We ran DFT-HSE06 on N substituting for O near the a-HfO2/a-In2O3 interface (5.5 Å from interface 1 on the amorphous In2O3 side) (remark: one site in one model; the glass itself may hold the carrier; includes a wider rearrangement of the stack; a lower state of another sort isn't counted; an unsure charge correction; this method missed its lab check) and found that its thermodynamic charge-state transition energy (+7/+5) measured from the valence band top of amorphous In2O3 is 1.53 eV.